First-principles data

native-oxide model for ruthenium consisting of a disordered RuO2 layer on Ru(0001) with 3.8 OH per square nanometre, reaction O-H* + Hf(NMe2)4 → O-Hf(NMe2)3* + HNMe2 (Hf(NMe2)4 = tetrakis(dimethylamido)hafnium) at a full inhibitor layer of acetylacetone (enol) (bound by Hacac + OH* → C5H7O2* + H2O; 2.5 per nm²), less one molecule per cell,, A = 1.57 nm² per cell
functional: r²SCAN+rVV10
remark: an unconfirmed saddle; one patch of a glass that a learned potential made; other bonds change too
reacting H-N distance at the transition state: 1.02 Å
reacting Hf-O distance at the transition state: 3.03 Å
reacting O-H distance at the transition state: 2.20 Å
reacting Hf-N distance at the transition state: 2.33 Å

a-SiO2 with an OH site density of 4.1 sites/nm², reaction O-H* + HfCp(NMe2)3 → O-Hf(C5H5)(NMe2)2* + HNMe2 (HfCp(NMe2)3 = (cyclopentadienyl)tris(dimethylamido)hafnium) at a full inhibitor layer of octylphosphonic acid (bound by OctPO3H2 + OH* → PC8H18O3* + H2O; 4.1 per nm²), less one molecule per cell,, A = 1.45 nm² per cell
functional: r²SCAN+rVV10
remark: one patch of a glass that a learned potential made; the reference layer relaxed to a lower form; the slab has a lower form
reacting H-N distance at the transition state: 1.03 Å
reacting Hf-O distance at the transition state: 2.88 Å
reacting O-H distance at the transition state: 1.71 Å
reacting Hf-N distance at the transition state: 2.35 Å